Calculations on SmLa₂O₄Br (P4/mmm) with r2SCAN yield a volume of 19.3 Å3/atom.